PET-OMat-S (machine-learned potential) gives CaAg2Se2 (11-20) (P-3m1, No. 164) (6.4 Å film) an E_surf of 0.4 J/m2.

r2SCAN meta-GGA gives Hf5ZrC2P2 (Amm2, No. 38) an average DOS within approximately ±0.4 eV of the Fermi level of 0.348 states/eV per atom and a mixing energy relative to Zr3CP and Hf3CP in the Cmcm structure of 6.789 meV per atom.